| formula | space group | system | method | remark | result |
|---|---|---|---|---|---|
| MgHgSn2P4 (105) | I-42m | - | r²SCAN+rVV10 | may be polar | surface energy σ 0.9 J/m^2 |
| SiPS | Pnma | - | DFT-r2SCAN | - | E_form -0.4 eV per atom |
| YTh2H6 | Immm | - | DFT-r2SCAN | - | E_form -0.7 eV per atom |
| LaScNi2Bi2 | P-4m2 | - | DFT-r2SCAN | - | net magnetic moment μ 0.0 μ_B/atom |
| BiBeSiBO6 | Pca2_1 | - | r²SCAN with the gap of HSE06, with independent particles | - | largest principal refractive index in the long-wavelength limit 1.93; single-oscillator energy E_0 9.2 eV |
| SrW2O7 | P2_1/c | - | DFT-r2SCAN | - | volumetric mass density 7.33 g/cc; energy above the lowest-energy combination of other phases 57 meV atom⁻¹; E_coh per atom 6.36 eV per atom |
| ScGa3HO5 | C2/m | temperature: 300 | DFT-HSE06 | - | lattice thermal conductivity along the most conductive direction at 300 K from the Boltzmann transport equation with HSE06 24.85 W/(m K); Tr(κ_L)/3 of the isotope-pure crystal at 300 K from the phonon Boltzmann equation with HSE06 13.18 W/(m K); HSE06-BTE ratio of four-phonon to total scattering for heat-conducting modes at T = 300 K 8.4 %; cutoff MFP giving half of the total lattice thermal conductivity at 300 K by the BTE with the HSE06 hybrid functional 56.5 nm; κ_L along a at 300 K (HSE06, BTE) 6.15 W/(m K); HSE06-BTE κ_l ∥ b at 300 K 24.85 W/(m K) |
| Sc3Zn2AlB12 | P6/mmm | - | DFT-r2SCAN | - | volumetric mass density 4.15 g/cc; energy above the lowest-energy combination of other phases 169 meV atom⁻¹; E_coh per atom 5.50 eV per atom; D(E_F) 0.17 per eV per atom |